TaTiSi4 [No. 38], Ge incorporated on the Si sublattice (Ge(Si)) (site 4 of 4), 5% Ge
functional: r²SCAN
DOS near E_F (about ±0.4 eV): 0.393 states/eV per atom

Hf3ZrN4 [Cmmm], neutral Zr vacancy, 32-atom cell, from the pure elements
functional: PBE
E_form: 2.04 eV

SnW2TiS8 [No. 12]
functional: PET-MAD-S 1.6 (machine-learned potential)
θ_D^el: 286.5 K

AlIn2Sb3 [No. 119]
functional: PBEsol
length of lattice vector a: 4.530 Å
c-axis length: 19.15 Å
density: 5.255 g cm⁻³
mean nearest-neighbour (NN) spacing: 2.751 Å
smallest interatomic separation: 2.697 Å

hexagonal GaN, neutral N monovacancy (V(N)), under +2% of biaxial strain in the (0001) plane, 36-atom cell
functional: r²SCAN+D3(BJ)
remark: doubtful: the moment doesn't fit the electron count, so bands are partly filled on this k-mesh
net spin magnetization integrated over the cell: 0.779 Bohr magnetons
maximum site-projected spin moment: 0.030 Bohr magnetons

VTl3Se3S [No. 160]
functional: PBEsol
formation energy from the elements: -0.51 eV/atom

β-CsCl, (001)-oriented surface, 7.1 Å film
functional: r²SCAN
ionization energy: 6.03 eV
experiment: CsCl (Pm-3m): ionisation energy 7.71 eV (photoelectric threshold)

CrSi2 [No. 139], neutral H at an interstitial site (H(i)), 27-atom cell, Cr-rich
functional: PBEsol
remark: doubtful: it includes the strain energy of another functional's geometry
E_form: 1.10 eV

Bi2Sb2SeTe5 [No. 8], (010)-oriented surface, 8.6 Å film
functional: PBE
ionization energy: 4.75 eV

fluorite-type CoSi2 [Fm-3m]
functional: PBE
density of states at the Fermi level: 0.349 states/eV per atom
mean magnitude of the group velocity on the Fermi surface: 7.431 10⁵ m/s

ZrTi3NbN5 [I4mm]
functional: LDA (VWN)
DOS near E_F (about ±0.4 eV): 0.415 states/eV per atom

stolzite (WPbO4)
functional: WC
remark: doubtful: it includes the strain energy of another functional's geometry
formation energy from the elements: -1.91 eV/atom
experiment: formation enthalpy -268.1 kcal/mol (stolzite)

Ni2FeMn [No. 123]
functional: SevenNet-0 (machine-learned potential)
formation energy from the elements: 0.05 eV/atom

CuZrSiAs [No. 129]
functional: PBE
formation energy from the elements: -0.62 eV/atom

AlCo2Fe3 [No. 123]
functional: PBE
DOS near E_F (about ±0.2 eV): 0.767 states/eV per atom
spin polarization around the Fermi energy: -54.30 %
maximum site-projected spin moment: 2.734 Bohr magnetons

Sn3S2Se4 [No. 146], two-dimensional (2D) nanosheet, 2 layers
functional: HSE06@PBE
calculated band gap E_g: 1.53 eV